When the (100) surface of InNi₅ (space group Cmmm, no. 65) (slab thickness = 5.5 Å) is calculated with GGA-PBEsol, the net spin moment is 0.36 μB per atom.
We ran GGA-PBEsol on the (100) surface of zircon gadolinium vanadate (slab thickness = 7.2 Å) and found that its net spin moment is 1.17 μB per atom.